* Cd4Zn3Se7 (R3m): DFT (PBEsol) ΔEf -0.59 eV per atom